Calculated properties

When Na substituting for Ca in CaCd2 (P63/mmc) (1 in 12) is calculated with vdW-DF3-opt2, the average DOS within approximately ±0.4 eV of the Fermi level is 0.472 states/eV per atom.
We ran HSE12s on La$_{2}$Pd$_{4}$Ge$_{3}$Si (P-4m2) and found that its average DOS within approximately ±0.4 eV of the Fermi level is 0.431 states/eV per atom.
We ran hybrid DFT (HSE06) on Ta$_{8}$Ag (C2/m) and found that its average DOS within approximately ±0.4 eV of the Fermi level is 0.690 states/eV per atom.
When neutral antisite titanium on the silicon sublattice in TaTi$_{2}$C$_{2}$Si (P-3m1) (supercell of 48 atoms) is calculated with hybrid DFT (HSE06), the average DOS within approximately ±0.4 eV of the Fermi level is 0.249 states/eV per atom.
We ran N12 on a neutral Cu vacancy in Sc4Cu2ZnAl (R-3m) (32-atom cell) and found that its average DOS within approximately ±0.4 eV of the Fermi level is 0.937 states/eV per atom.
When bismuth at the palladium position (site 1 of 2) in Pd$_{3}$NiSe$_{4}$ (P4$_{2}$/m) (on 1 of 12 sublattice sites) is calculated with DFT (LDA), the average DOS within approximately ±0.4 eV of the Fermi level is 0.334 states/eV per atom.
When WSnTe4 (P1) is calculated with HSEsol, the average DOS within approximately ±0.4 eV of the Fermi level is 0.443 states/eV per atom.
When a neutral manganese vacancy (site 1 of 2) in Nb$_{4}$Mn$_{3}$Fe (Pmmm) (supercell of 32 atoms) is calculated with DFT (r2SCAN), the average DOS within approximately ±0.4 eV of the Fermi level is 0.583 states/eV per atom, the spin polarization P close to the Fermi level is 22.08 %, the net spin magnetic moment per cell is 4.123 μB and the maximum site-projected spin moment is 1.867 μB.
When RuPt$_{2}$CuAl$_{2}$ (P-4m2) is calculated with HSE12s, the average DOS within approximately ±0.4 eV of the Fermi level is 0.392 states/eV per atom.
We ran HISS on a neutral ruthenium vacancy in Zr$_{3}$RuFe$_{2}$ (P4/mmm) (supercell of 24 atoms) and found that its average DOS within approximately ±0.4 eV of the Fermi level is 0.402 states/eV per atom, its spin polarization P close to the Fermi level is -6.42 %, its net spin magnetic moment per cell is 3.791 μB and its maximum site-projected spin moment is 1.866 μB.
When Pt substituting for Pd in Pd3Te8 (R-3) (1 in 9) is calculated with DFT (r2SCAN), the average DOS within approximately ±0.4 eV of the Fermi level is 0.504 states/eV per atom.
We ran DFT (PBEsol) on LaScNi2Ga2 (P-3m1) and found that its average DOS within approximately ±0.4 eV of the Fermi level is 0.779 states/eV per atom.